First-principles data

| compound | space group | functional | result |
|---|---|---|---|
| gallium metaphosphate | P21/c, #14 | DFT (r2SCAN) | phonon cut-off frequency ν_max 1361 cm-1; highest Γ-point LO phonon wavenumber 1347 cm-1; DOS-weighted average phonon frequency ω_av 547 cm-1; T_D derived from the average phonon frequency 1050 K; widest phononic band gap 94 cm-1; vibrational energy at 0 K 101.8 meV/atom |
| BaGa2B2O7 | Cmcm, #63 | DFT (r2SCAN) | ω_LO,max 1442 cm-1 |